DFT (r2SCAN) gives a (101)-oriented B2Hf2Mn surface (#127) (7.3-Å-thick slab) a work function φ of 3.61 eV.
SevenNet-0 (machine-learned potential) gives a neutral vacancy on the germanium sublattice in AgAl4Ge2La (#166) (32-atom supercell, referenced to the pure elements) an E_form of 1.08 eV.
hybrid DFT (HSE06) gives Ge9Si7 (#156) a theoretical largest spacing between adjacent energy levels near the Fermi level of 0.872 eV and a theoretical energy of the lowest unoccupied state relative to the highest occupied state of 0.872 eV.
DFT (r2SCAN) gives a (10-10)-oriented As2MnY6 surface (#189) (20.2-Å-thick slab) an average DOS within approximately ±0.2 eV of the Fermi level of 0.478 states/eV per atom, a near-E_F spin polarization of 16.68 % and a max. atomic spin moment m_s of 3.856 Bohr magnetons.
hybrid DFT (HSE06) gives CdZnSnSe4 (I-4) a theoretical largest spacing between adjacent energy levels near the Fermi level of 1.824 eV and a theoretical energy of the lowest unoccupied state relative to the highest occupied state of 1.824 eV.
HISS predicts that the neutral zirconium self-interstitial in CZr2 (#164) (simulation box of 27 atoms) has an average DOS within approximately ±0.4 eV of the Fermi level of 0.601 states/eV per atom.
HSE12 gives the (010) surface of Ba2Y2O5 (C2/m) (6.4 Å film) an ionisation energy of 4.43 eV.
r²SCAN+SOC gives a neutral vacancy on the tungsten sublattice (next to 3 Mo and 5 W) in MoTaW4 (#11) (simulation box of 24 atoms) an average DOS within approximately ±0.4 eV of the Fermi level of 0.539 states/eV per atom.
hybrid DFT (HSE06) gives AgAlHg2S4 (#121) (remark: doubtful) a reciprocal of the direction-averaged inverse hole effective mass of 0.688 m₀.
PBEsol+DMFT gives Zr4NbZn3 (P4/mmm) a maximum dynamically screened moment of a d shell in the paramagnetic state of 0.188 Bohr magnetons and a max. instantaneous d moment of 1.765 Bohr magnetons.
HSE03 gives B2Ni4PdPt (#6) an average DOS within approximately ±0.4 eV of the Fermi level of 0.448 states/eV per atom.
r²SCAN+SOC gives neutral nitrogen in an interstitial position in Al2Cu3Y (#191) (simulation box of 36 atoms) an average DOS within approximately ±0.4 eV of the Fermi level of 0.382 states/eV per atom.
DFT (r2SCAN) gives Fe substituting for Mn in KMnF3 (I4/mcm) (1 in 8) a net spin magnetic moment per cell of 1 Bohr magnetons and a max. atomic spin moment m_s of 4.381 Bohr magnetons.
DFT (PBEsol) gives a neutral vacancy on the bismuth sublattice (12-fold site) in AuBi2Y (#12) (32-atom supercell, referenced to the pure elements) an E_form of 0.69 eV.
DFT (PBEsol) predicts that nickel replacing copper in CuPt6W (#123) (1 out of 4) has a substitution energy E_sub of 0.41 eV.
DFT (PBEsol) predicts that a (110)-oriented WZn3Zr4 surface (#123) (4.7-Å-thick slab) has a surface energy γ of 1.92 J m⁻².